| Formula | System | Method | Remark | Reaction energy for Si doping from alpha-cristobalite, expelling monoclinic-phase HfO2 [eV per Si] |
|---|---|---|---|---|
| unsupported 6-cation-layer HfO2 (101) slab cleaved from the tetragonal P42/nmc phase | indexed on a 3.6 × 3.6 × 5.2 Å cell, bare, doped with 1 Si for Hf per 45 Å² cell, dopants in the middle layers | one-shot HSE06 on r²SCAN+rVV10 orbitals and geometries | not checked against measurements | 1.067 |